First-principles data

F-43m SiGe host with indium incorporated at 3.7% of the germanium lattice positions (8.7×10²⁰ cm⁻³), long-range-ordered alloy, regularly spaced neutral dopants, constrained to the pristine r2SCAN cell, no SO coupling
functional: r²SCAN
remark: not checked against measurements
Fermi level below the valence band edge (undoped host with as many holes in jellium): 0.328 eV

non-crystalline Al2O3 with 7.2 surface OH groups per square nanometer, bis(tert-butylimido)bis(dimethylamido)molybdenum adsorbed on a full inhibitor layer of butylphosphonic acid (bound by BuPO3H2 + OH* → PC4H10O3* + H2O; 5.4 per nm²), less one molecule per cell,, in-plane cell area 1.11 nm², pressure of the gas 10 Pa
functional: transition-state theory on optB88-vdW//r2SCAN+rVV10
remark: not checked against measurements; crowded by its periodic images; one patch of a glass that a learned potential made; the reference layer relaxed to a lower form; the slab has a lower form; with estimated vibrations
log10 of the equilibrium fractional coverage by the intact molecule, ignoring reactions (250 °C): -4.4

unsupported (011) nanosheet comprising 8 cationic layers of m-ZrO2 (P21/c), adsorbate: O as peroxide, atoms added per face per cell: 1, cell area: 38 Å²
functional: PBEsol on r2SCAN+rVV10 geometries
remark: not checked against measurements
surface energy (mean of both faces, relative to the crystal and free O2 at 0 K): 1.49 J/m2
energy relative to the bulk monoclinic (P21/c) phase and free O2 at 0 K: 440.9 meV per cation
energy change from the bare film (per O added as a peroxide, taking up O2, negative if favorable): -0.001 eV
magnitude of the difference between its faces' vacuum levels: 0.01 eV

wurtzite AlN (P63mc, #186), B on the Al site complexed with a vacancy on the N sublattice, most favourable atomic arrangement for each defect charge
functional: HSE
remark: a charge isn't stable at this strain; not checked against measurements
change in formation energy at +2% biaxial strain in the (001) plane (charge 0): 211 meV

H-terminated Ge(001)-(2×1) under +1.5% in-plane strain, reaction H* + H* → H2(g) (recombinative desorption; both atoms leave one Ge atom) with both atoms from the first of two neighbouring top atoms that aren't dimerised (GeH-H and GeH-H), slab model with a 2.64 nm² lateral cell
functional: transition-state theory on HSE06-D3(BJ)//r2SCAN+rVV10
remark: r2SCAN+rVV10 missed its lab check on barriers
log10 of the rate constant of crossing the barrier in s⁻¹ (300 °C): -1.0
log10 of the rate constant of crossing the barrier in s⁻¹ (400 °C): 1.2
log10 of the rate constant of crossing the barrier in s⁻¹ (500 °C): 2.8

rutile TiO2 with 1 Ti replaced by Al and 1 O by F in a supercell of 8 formula units, lowest-energy arrangement considered, +2% biaxial epitaxial strain, (001) film, space group Cm, No. 8
functional: GGA-PBEsol
remark: not checked against measurements
strain energy relative to the stress-free cell: 22.7 meV per formula unit
mean in-plane stress (positive if tensile): 5.6 GPa

NiSi (Pnma, #62), S at a vacancy trap on the Ni sublattice, S coordinated by 4 Si and 1 Ni, vacancy formation energy included, S referenced to S2 gas and removed Ni to elemental Ni
functional: r2SCAN+rVV10 on rescaled r2SCAN geometries
remark: not checked against measurements
solution energy (without zero-point energy): 2.82 eV
solution energy (with zero-point energy from r2SCAN): 2.85 eV

amorphous HfO2 with 6.7 OH per nm², reaction [C4H10O3P]H* + Ru(EtCp)2 → [C4H10O3P]Ru(EtCp)* + EtCpH (Ru(EtCp)2 = bis(ethylcyclopentadienyl)ruthenium) at a full inhibitor layer of butylphosphonic acid (bound by BuPO3H2 + OH* → PC4H10O3* + H2O; 3.3 per nm²), 1.19 nm² cell, gas at 10 Pa
functional: transition-state theory on optB88-vdW//r2SCAN+rVV10
remark: not checked against measurements; from a constrained structure, not a true saddle; one patch of a glass that a learned potential made; with estimated vibrations
Arrhenius activation energy of the reaction from the adsorbed state (250 °C): 2.65 eV
log10 of the rate constant of the reaction from the adsorbed state in s⁻¹ (250 °C): -13.0
log10 of the reverse rate constant in s⁻¹ (250 °C): 3.4
log10 of the reaction probability per collision (250 °C): -22.1

an O vacancy in amorphous In-Ga-Zn oxide (In:Ga:Zn = 1:3:6), 154-atom sample no. 3
functional: HSE06 + transition-state theory with r2SCAN prefactors
remark: a learned potential made the glass; not checked against measurements
log10 of the defect's diffusivity in cm²/s (charge +2, at 100 °C): -21.6
log10 of the defect's diffusivity in cm²/s (charge +2, at 200 °C): -17.2
log10 of the defect's diffusivity in cm²/s (charge +2, at 300 °C): -14.4
log10 of the defect's diffusivity in cm²/s (charge +2, at 400 °C): -12.4

InGaZnO4 (P2/m), N on O's site next to a vacancy of O, with its cations ordered, on the O site with 2 Ga + 2 Zn neighbours at a mean 1.99 Å and the O site with 2 Ga + 2 Zn neighbours at a mean 1.99 Å, net spin 1 μB at charge +2 and 0 μB at charge +1, in a metastable form at charge +2
functional: HISS
remark: the pair isn't bound at some charges; such values missed their lab check
emission width at 0 K (electron capture at charge +2): 0.52 eV

amorphous In-Ga-Zn oxide (In:Ga:Zn = 1:1:2), Zn atom (bonded to 4 O; 3.71 Å from the defect) at an O vacancy holding one H (charge -1; as H on metal; the missing O was bonded to 1 In, 1 Ga and 2 Zn; nearest metals Zn at 2.0 Å, Ga at 2.0 Å, In at 2.1 Å, Zn at 2.3 Å and Zn at 3.4 Å)
functional: HSE06 on r2SCAN geometries
remark: such values missed their lab check; a learned potential made the glass; it may ionize in a larger cell; metals trap two of the electrons, and in HSE06 such forms are almost never as stable as charge +1
quadrupole coupling C_Q of ⁶⁷Zn: 18.5 MHz

perovskite CaTiO3 with 4 La for Ca and 4 Ga for Ti in 8 formula units, one quasi-random cell, stress-free, space group P1, pseudocubic axes a ≤ b ≤ c
functional: PBEsol on r2SCAN+rVV10 geometries
remark: not checked against measurements
mean Born effective charge of Ti along a: 6.06 e
mean Born effective charge of Ti along b: 6.07 e
mean Born effective charge of Ti along c: 5.97 e
mean Born effective charge of Ga along a: 3.75 e
mean Born effective charge of Ga along b: 3.68 e
mean Born effective charge of Ga along c: 3.65 e

O interstitial in amorphous In-Ga-O (In:Ga = 1:5), peroxide dumbbell when relaxed at charge 0, O–Ga 1.88 Å and O–In 2.13 Å at one end, O–Ga 1.96/1.98 Å at the other
functional: r²SCAN
remark: a learned potential made the glass; not checked against measurements, and a related check on crystals missed; one site in one model
transition level above valence band (0/-2): 0.98 eV

the gas-phase dissociative electron attachment e⁻ + SeH(NEtMe) → SeH + NEtMe⁻
functional: r2SCAN-D4//ωB97X-D3(BJ)
remark: not checked against measurements
thermochemical threshold energy at 0 K: 1.30 eV

diamond cubic Si (Fd-3m, #227), Al substitutional complexed with an Al substitutional, charge -1, spin 1/2, about D3d symmetry, nucleus: Si with 4 Si at 2.35 to 2.36 Å, 5.86 Å from the atom with the most spin, mean of 6 alike
functional: PBEsol on HSE06 geometries
remark: the isotropic part lacks core polarization
isotropic ²⁹Si hyperfine coupling a: -6.83 MHz
axial ²⁹Si hyperfine coupling b (A∥ = a + 2b): -1.53 MHz

otherwise unpassivated Si(001)-(2×1), reaction BH2* → BH* + H* (decomposition of an adsorbed fragment; the group's H moves to a surface Si atom that is three or more bonds from its site, and its B atom bonds to a surface Ge atom that is bonded to its site) at the two atoms of one dimer (Ge-BH2 and Ge-H), slab model with a 2.36 nm² lateral cell
functional: transition-state theory on rev-vdW-DF2//r2SCAN+rVV10
remark: r2SCAN+rVV10 missed its lab check on barriers; a state with two lone dangling bonds may have a lower, spin-polarized form; the surface rearranged as it relaxed
log10 of the rate constant of crossing the barrier in s⁻¹ (400 °C): 2.7
log10 of the rate constant of crossing the barrier in s⁻¹ (600 °C): 5.1
log10 of the rate constant of crossing the barrier in s⁻¹ (800 °C): 6.6
log10 of the rate constant of crossing the barrier in s⁻¹ (1000 °C): 7.6

a-In–Ga–Zn–O with cation ratio In:Ga:Zn = 3:1:2, H atom (neighbours In at 1.85 Å (which has 4 O), Zn at 1.95 Å (4 O); nearest O at 2.60 and 2.79 Å) at an O vacancy holding one H (charge +1; as H on metal; the missing O was bonded to 1 In and 3 Zn; nearest metals Zn at 2.0 Å, In at 2.1 Å, Zn at 2.4 Å, Zn at 2.5 Å and Zn at 3.4 Å)
functional: r²SCAN
remark: such values missed their lab check, which had only other elements; a learned potential made the glass
quadrupole coupling C_Q of ²H: 0.036 MHz
field-gradient asymmetry η: 0.42

alpha-quartz SiO2 (P3221), interstitial B, in its lowest form at each charge
functional: HSE
remark: it may have changed its form; not checked against measurements
change in formation energy at +2% biaxial strain in the (001) plane (charge +1, Fermi level at the valence band top): -84 meV

amorphous oxide of Ga and Zn in the atomic ratio 1:2, Zn atom (bonded to 4 O; 3.94 Å from the defect) at interstitial H (charge +1; as a hydroxyl; nearest metals Zn at 2.3 Å, Zn at 2.4 Å, Ga at 2.5 Å, Zn at 2.5 Å and Zn at 2.6 Å)
functional: r²SCAN
remark: not checked against measurements; a learned potential made the glass; without the cell's charged background, about 0.2 eV higher per unit of positive charge; with the core hole its sign may differ
initial-state Zn 1s binding-energy shift (relative to its element's mean in the defect-free film): -0.06 eV
initial-state Zn 1s binding-energy shift (relative to the same atom without the defect): 0.12 eV

Rh(211) with adsorbed HCHO
functional: detailed balance with unit sticking on RPBE//rev-vdW-DF2
remark: the same calculation in rev-vdW-DF2 missed its lab check on binding energies
log10 of the desorption rate constant in s⁻¹ (200 °C): 8.3
log10 of the desorption rate constant in s⁻¹ (300 °C): 9.7
log10 of the desorption rate constant in s⁻¹ (400 °C): 10.7

amorphous SiO2 with one OH group to six Si (modelled as Si36O75H6), reaction Si-O + NH3 → Si-NH2 + H-O of one molecule with one Si-O bond, at one 1.61 Å bond picked as typical, with the attacked Si bonded to 4 O, and the leaving O to 2 Si at an angle of 156° to the bond, at the transition state
functional: r2SCAN+rVV10
remark: the glass is a bond-switching model
imaginary wavenumber with the rest of the glass held still: 417 cm-1
distance from the attacked Si to the leaving O: 2.41 Å
distance from the attacked Si to the molecule's N: 1.80 Å
distance from the molecule's N to the transferred H: 1.18 Å
distance from the leaving O to the transferred H: 1.30 Å

a-In–Ga–Zn–O with cation ratio In:Ga:Zn = 5:1:3, O atom (bonded to 3 In and 1 Ga at 2.13 to 2.20 Å), melt-quench model no. 4, without defects
functional: r²SCAN
remark: such values missed their lab check; a learned potential made the glass
quadrupole coupling C_Q of ¹⁷O: -1.79 MHz
field-gradient asymmetry η: 0.29

gaseous Te(NMe2)2, name: bis(dimethylamido)tellurium
functional: ωB97M-V//ωB97X-D3(BJ)
Te 5p share of the orbital emptied by vertical ionization: 95 %
root-mean-square radius of the orbital emptied by vertical ionization: 1.7 Å

clean (0001) surface of ruthenium, reaction Ru(dmbd)(CO)3 → Ru(dmbd)(CO)3* (between the inhibitors; Ru(dmbd)(CO)3 = tricarbonyl(2,3-dimethylbutadiene)ruthenium) at a full inhibitor layer of pyridine (bound by pyridine → pyridine*; 2.5 per nm²), in-plane cell area 1.57 nm², pressure of the gas 10 Pa
functional: transition-state theory on r2SCAN+rVV10
remark: not checked against measurements; from a constrained structure, not a true saddle; other bonds change too; the inhibitors move aside, over an unknown barrier; the top may be a constrained point on the way into the layer; with estimated vibrations
log10 of the net rate per site in s⁻¹, ignoring competing reactions (150 °C): -17.6
log10 of the net rate per site in s⁻¹, ignoring competing reactions (250 °C): -14.8
log10 of the net rate per site in s⁻¹, ignoring competing reactions (350 °C): -12.8